DFT results

body-centered cubic barium metal by PBE+D4 -> electronic DOS in a window of about ±0.4 eV centered on the Fermi energy 1.335 states/eV per atom, stiffness matrix element C11 8.00 GPa, stiffness matrix element C12 8.01 GPa, stiffness matrix element C44 9.99 GPa; vs measured: C11 12.6 GPa (single crystal), C12 8 GPa (single crystal), C44 9.5 GPa (single crystal)
Zr2AlN MAX phase by PBE+SOC -> electronic DOS in a window of about ±0.4 eV centered on the Fermi energy 0.381 states/eV per atom
ordered Zr0.5Ti0.5Si2 (F222), tantalum substituting for zirconium, substituted fraction x = 1/6 by DFT-PBE -> electronic DOS in a window of about ±0.4 eV centered on the Fermi energy 0.335 states/eV per atom
WMoN2 (P3m1), under -2% of biaxial strain in the (0001) plane by DFT-PBE -> electronic DOS in a window of about ±0.4 eV centered on the Fermi energy 0.382 states/eV per atom
Ga2AsSb (P3m1) by DFT-r2SCAN -> electronic DOS in a window of about ±0.4 eV centered on the Fermi energy 0.034 states/eV per atom
ordered Ge0.5Si4.5C (Pm), phosphorus substituting for silicon (site 3 of 9), substituted fraction x = 1/18 by DFT-PBEsol -> electronic DOS in a window of about ±0.4 eV centered on the Fermi energy 0.141 states/eV per atom
Li5ScN2Te (P4/mmm), neutral scandium interstitial, 36-atom simulation cell by DFT (LDA) -> electronic DOS in a window of about ±0.4 eV centered on the Fermi energy 0.202 states/eV per atom
MoReS3Se (P3m1), under -3% of biaxial strain in the (0001) plane by DFT (LDA) -> electronic DOS in a window of about ±0.4 eV centered on the Fermi energy 0.268 states/eV per atom